DFT results

amorphous Si3N4 with surface densities of 4.3 NH2 and 4.3 NH per nm², reaction N-H* + HfCl4 → N-HfCl3* + HCl at a full inhibitor layer of octylphosphonic acid (bound by OctPO3H2 + NH2* → PC8H18O3* + NH3; 4.3 per nm²), A = 1.16 nm², P = 10 Pa by transition-state theory on HSE06-D3(BJ)//r2SCAN+rVV10 (remark: not checked against measurements; from a constrained structure, not a true saddle; its edge-sharing tetrahedra may be unusually reactive; one patch of a glass that a learned potential made; the slab has a lower form; with estimated vibrations) -> log10 of the rate constant from the adsorbed state in s⁻¹ at 250 °C -23.4
(101)-oriented α-cristobalite SiO2 with single ≡Si–OH groups at a surface concentration of 4.9 nm⁻², reaction O-H* + Hf(MeCp)2Me(OMe) → O-Hf(MeCp)2(OMe)* + CH4 (Hf(MeCp)2Me(OMe) = methoxo(methyl)bis(methylcyclopentadienyl)hafnium), A = 1.63 nm², P = 10 Pa by transition-state theory on ωB97M-V//r2SCAN+rVV10 (remark: r2SCAN+rVV10 missed its lab check on sticking probabilities; an upper limit; with estimated vibrations) -> log10 of the rate constant from the adsorbed state in s⁻¹ at 250 °C 2.1
Si(110), with one H on each top Si atom, reaction MoCl5 → MoCl4* + Cl* (opening one of the surface's Si-Si bonds), 1.25 nm² cell, gas at 10 Pa by transition-state theory on optB88-vdW//r2SCAN+rVV10 (remark: r2SCAN+rVV10 missed its lab check on sticking probabilities; a higher saddle may lie on the way; a spin crossing wasn't calculated; other bonds change too; with estimated vibrations) -> log10 of the rate constant from the adsorbed state in s⁻¹ at 250 °C -1.2
non-crystalline HfO2 (OH coverage 6.7 nm⁻²) carrying the O-Ru(dmpd)* fragment of O-H* + Ru(dmpd)2 → O-Ru(dmpd)* + Hdmpd, reaction Ru(dmpd)* + H2 → RuH(dmpd)* + H* (with that H on an atom that held the fragment), A = 1.19 nm², P = 10 Pa by transition-state theory on HSE06-D3(BJ)//r2SCAN+rVV10 (remark: not checked against measurements; one patch of a glass that a learned potential made; the precursor's own reaction is doubtful) -> log10 of the rate constant from the adsorbed state in s⁻¹ at 250 °C 5.2
amorphous InGaZnO4 with 6.9 OH per nm², reaction Ru(tmm)(CO)3 → Ru(tmm)(CO)2* + CO (Ru(tmm)(CO)3 = tricarbonyl(trimethylenemethane)ruthenium) at a full inhibitor layer of aniline (bound by aniline + OH* → C6H6N* + H2O; 4.3 per nm²), less one molecule per cell,, 1.16 nm² cell, gas at 10 Pa by transition-state theory on HSE06-D3(BJ)//r2SCAN+rVV10 (remark: not checked against measurements; a higher saddle may lie on the way; one patch of a glass that a learned potential made; the slab has a lower form; with estimated vibrations) -> log10 of the rate constant from the adsorbed state in s⁻¹ at 250 °C -18.2
clean tungsten (110) surface, reaction HfCl4 → HfCl3* + Cl* at a full inhibitor layer of pentanenitrile (bound by BuCN → C5H8N* + ½ H2; 2.7 per nm²), A = 1.48 nm², P = 10 Pa by transition-state theory on rev-vdW-DF2//r2SCAN+rVV10 (remark: not checked against measurements; from a constrained structure, not a true saddle; the top may be a constrained point on the way into the layer; with estimated vibrations) -> log10 of the rate constant from the adsorbed state in s⁻¹ at 250 °C 8.2, log10 of the reverse rate constant in s⁻¹ at 250 °C 6.4
clean molybdenum (110) surface, reaction [C5H13O2Si]* + Ru(tmm)(CO)3 → [C5H13O2Si]Ru(tmm)(CO)2* + CO (Ru(tmm)(CO)3 = tricarbonyl(trimethylenemethane)ruthenium) at a full inhibitor layer of trimethoxy(propyl)silane (bound by Si(nPr)(OMe)3 → SiC5H13O2* + CH2O* + ½ H2; 2.0 per nm²), A = 1.54 nm², P = 10 Pa by transition-state theory on r2SCAN+rVV10 (remark: not checked against measurements; from a constrained structure, not a true saddle; with estimated vibrations) -> log10 of the rate constant from the adsorbed state in s⁻¹ at 250 °C -7.9
clean (100) surface of TiN, reaction MoO2(acac)2 → C10H13MoO6* + H* (by C-H scission, with the H going to the surface's N; MoO2(acac)2 = bis(acetylacetonato)dioxomolybdenum), A = 1.78 nm², P = 10 Pa by transition-state theory on optB88-vdW//r2SCAN+rVV10 (remark: r2SCAN+rVV10 missed its lab check on sticking probabilities; crowded by its periodic images; the adsorbed molecule has a nearly broken bond; with estimated vibrations) -> log10 of the rate constant from the adsorbed state in s⁻¹ at 250 °C 1.4
bare cubic TaN(100), distorted, reaction HfCpCl3 → Hf(C5H5)Cl2* + Cl* (HfCpCl3 = trichloro(cyclopentadienyl)hafnium), 1.54 nm² cell, gas at 10 Pa by transition-state theory on optB88-vdW//r2SCAN+rVV10 (remark: r2SCAN+rVV10 missed its lab check on sticking probabilities; a structure isn't fully relaxed; its electronic state is in doubt; the ideal slab's distortion is peculiar to this cell) -> log10 of the rate constant from the adsorbed state in s⁻¹ at 250 °C 4.3
hydroxylated w-ZnO(0001) with 5.6 bridging OH nm⁻², reaction O-H* + Hf(NMe2)4 → O-Hf(NMe2)3* + HNMe2 (Hf(NMe2)4 = tetrakis(dimethylamido)hafnium) at a full inhibitor layer of (dimethylamino)trimethylsilane (bound by SiMe3(NMe2) + H* → SiC3H9* + C2H7N; 2.8 per nm²), A = 1.44 nm², P = 10 Pa by transition-state theory on rev-vdW-DF2//r2SCAN+rVV10 (remark: not checked against measurements; the polar slab has an unscreened field; with estimated vibrations) -> log10 of the rate constant from the adsorbed state in s⁻¹ at 250 °C -23.9
model native oxide of Mo: a-MoO3, 4.1 OH nm⁻², reaction O-H* + HfCl4 → O-HfCl3* + HCl at a full inhibitor layer of bis(dimethylamino)dimethylsilane (bound by SiMe2(NMe2)2 + H* → SiC4H12N* + C2H7N; 2.0 per nm²), A = 1.46 nm², P = 10 Pa by transition-state theory on optB88-vdW//r2SCAN+rVV10 (remark: not checked against measurements; from a constrained structure, not a true saddle; one patch of a glass that a learned potential made; the products lie above the transition state; the top may be a constrained point on the way into the layer; with estimated vibrations) -> log10 of the rate constant from the adsorbed state in s⁻¹ at 250 °C 9.6, log10 of the reactive sticking coefficient at 250 °C 0.0
bare Si0.5Ge0.5(100), with buckled dimers (p(2×2)), reaction Si3H8 → Si2H5* + SiH3*, 1.22 nm² cell, gas at 10 Pa by transition-state theory on HSE06-D3(BJ)//r2SCAN+rVV10 (remark: r2SCAN+rVV10 missed its lab check on sticking probabilities; a lower path may exist; one random arrangement of the alloy; with estimated vibrations) -> log10 of the rate constant from the adsorbed state in s⁻¹ at 250 °C 6.5
hydroxylated hexagonal La2O3(0001) (10.0 OH/nm²), reaction HfCl4 → HfCl3* + Cl* at a full inhibitor layer of aniline (bound by aniline + OH* → C6H6N* + H2O; 3.3 per nm²), A = 1.20 nm², P = 10 Pa by transition-state theory on optB88-vdW//r2SCAN+rVV10 (remark: not checked against measurements; from a constrained structure, not a true saddle; other bonds change too; the slab has a lower form; the surface has many forms, and lower ones may exist; the top may be a constrained point on the way into the layer; with estimated vibrations) -> log10 of the rate constant from the adsorbed state in s⁻¹ at 250 °C 6.0
bare C54-TiSi2(001), reaction [C4H7O]* + Hf(NMe2)4 → NMe2* + [C4H7O]Hf(NMe2)3* (Hf(NMe2)4 = tetrakis(dimethylamido)hafnium) at a full inhibitor layer of butanal (bound by butanal → C4H7O* + H*; 3.8 per nm²), 1.57 nm² cell, gas at 10 Pa by transition-state theory on optB88-vdW//r2SCAN+rVV10 (remark: not checked against measurements; from a constrained structure, not a true saddle; the slab has a lower form; with estimated vibrations) -> log10 of the rate constant from the adsorbed state in s⁻¹ at 250 °C -7.5
bare Cu(111), reaction Ru(tmm)(CO)3 → Ru(tmm)(CO)2* + CO* (Ru(tmm)(CO)3 = tricarbonyl(trimethylenemethane)ruthenium) at a full inhibitor layer of ethanol (bound by EtOH → C2H5O* + ½ H2; 4.7 per nm²), 1.48 nm² cell, gas at 10 Pa by transition-state theory on rev-vdW-DF2//r2SCAN+rVV10 (remark: not checked against measurements; the inhibitors move aside, over an unknown barrier; the top may be a constrained point on the way into the layer; with estimated vibrations) -> log10 of the rate constant from the adsorbed state in s⁻¹ at 250 °C -1.8, log10 of the reverse rate constant in s⁻¹ at 250 °C 7.4, base-10 logarithm of the per-site forward rate in s⁻¹ at 250 °C, assuming no reverse reaction -13.4
hydroxylated monoclinic ZrO2(-111), with 4.5 bridging OH per nm², reaction Zr(NMe2)4 → Zr(NMe2)3* + NMe2* (Zr(NMe2)4 = tetrakis(dimethylamido)zirconium) at a full inhibitor layer of aniline (bound by aniline + OH* → C6H6N* + H2O; 2.3 per nm²), less one molecule per cell,, 1.33 nm² cell, gas at 10 Pa by transition-state theory on HSE06-D3(BJ)//r2SCAN+rVV10 (remark: not checked against measurements; with estimated vibrations) -> log10 of the rate constant from the adsorbed state in s⁻¹ at 250 °C 7.7
clean platinum (111) surface, reaction Ru(EtCp)(NC4H4) → Ru(EtCp)* + NC4H4* (Ru(EtCp)(NC4H4) = (ethylcyclopentadienyl)(pyrrolyl)ruthenium), A = 1.07 nm², P = 10 Pa by transition-state theory on rev-vdW-DF2//r2SCAN+rVV10 (remark: this method missed its lab check on sticking probabilities; a lower, reacted state exists; its electronic state is in doubt; with estimated vibrations) -> log10 of the rate constant from the adsorbed state in s⁻¹ at 250 °C 7.5
clean ruthenium (0001) surface, reaction Ta(NtBu)(NMe2)3 → Ta(NtBu)(NMe2)2* + NMe2* (Ta(NtBu)(NMe2)3 = (tert-butylimido)tris(dimethylamido)tantalum) at a full inhibitor layer of (dimethylamino)trimethylsilane (bound by SiMe3(NMe2) → SiC5H14N* + ½ H2; 1.9 per nm²), A = 1.57 nm², P = 10 Pa by transition-state theory on r2SCAN+rVV10 (remark: not checked against measurements; from a constrained structure, not a true saddle; the inhibitors move aside, over an unknown barrier; with estimated vibrations) -> log10 of the rate constant from the adsorbed state in s⁻¹ at 250 °C -12.1
bare Ge(100), with buckled dimers (p(2×2)), reaction SiCl4 → SiCl3* + Cl*, 1.28 nm² cell, gas at 10 Pa by transition-state theory on HSE06-D3(BJ)//r2SCAN+rVV10 (remark: r2SCAN+rVV10 missed its lab check on sticking probabilities; a lower path may exist) -> log10 of the rate constant from the adsorbed state in s⁻¹ at 250 °C 7.3, log10 of the reverse rate constant in s⁻¹ at 250 °C -5.2, log10 of the reactive sticking coefficient at 250 °C -3.2
clean (110) surface of NiAl, reaction Hf(MeCp)2Me(OMe) → Hf(MeCp)2Me* + OMe* (Hf(MeCp)2Me(OMe) = methoxo(methyl)bis(methylcyclopentadienyl)hafnium), A = 0.92 nm², P = 10 Pa by transition-state theory on rev-vdW-DF2//r2SCAN+rVV10 (remark: this method missed its lab check on sticking probabilities; a lower path may exist; crowded by its periodic images; with estimated vibrations) -> log10 of the rate constant from the adsorbed state in s⁻¹ at 250 °C 1.1
a-Al2O3 (7.2 OH/nm²), reaction O-H* + WOCl4 → O-WOCl3* + HCl at a full inhibitor layer of aniline (bound by aniline + OH* → C6H6N* + H2O; 4.5 per nm²), less one molecule per cell,, A = 1.11 nm², P = 10 Pa by transition-state theory on optB88-vdW//r2SCAN+rVV10 (remark: not checked against measurements; from a constrained structure, not a true saddle; one patch of a glass that a learned potential made; the slab has a lower form; the true top may be higher; with estimated vibrations) -> log10 of the rate constant from the adsorbed state in s⁻¹ at 400 °C -2.5
model of the native oxide film on cobalt, wurtzite CoO(0001) with bridging OH at a surface density of 5.7 nm⁻², reaction HfCl4 → HfCl3* + Cl* at a full inhibitor layer of (dimethylamino)trimethylsilane (bound by SiMe3(NMe2) + H* → SiC3H9* + C2H7N; 2.8 per nm²), A = 1.40 nm², P = 10 Pa by transition-state theory on optB88-vdW//r2SCAN+rVV10 (remark: not checked against measurements; this method nearly closes the oxide's gap; with estimated vibrations) -> log10 of the rate constant from the adsorbed state in s⁻¹ at 250 °C -3.7
clean cobalt (0001) surface, reaction [C5H14NSi]* + CoCp(CO)2 → C5H5* + [C5H14NSi]Co(CO)2* (CoCp(CO)2 = dicarbonyl(cyclopentadienyl)cobalt) at a full inhibitor layer of (dimethylamino)trimethylsilane (bound by SiMe3(NMe2) → SiC5H14N* + ½ H2; 2.0 per nm²), less one molecule per cell,, A = 1.47 nm², P = 10 Pa by transition-state theory on rev-vdW-DF2//r2SCAN+rVV10 (remark: not checked against measurements; from a constrained structure, not a true saddle; with estimated vibrations) -> log10 of the rate constant from the adsorbed state in s⁻¹ at 250 °C -12.1
a-Ta2O5 (4.7 OH/nm²), reaction SiMe3(NMe2) → SiMe3* + NMe2* (SiMe3(NMe2) = (dimethylamino)trimethylsilane), A = 1.27 nm², P = 10 Pa by transition-state theory on HSE06-D3(BJ)//r2SCAN+rVV10 (remark: r2SCAN+rVV10 missed its lab check on sticking probabilities; one patch of a glass that a learned potential made; the slab has a lower form; with estimated vibrations) -> log10 of the rate constant from the adsorbed state in s⁻¹ at 250 °C 3.4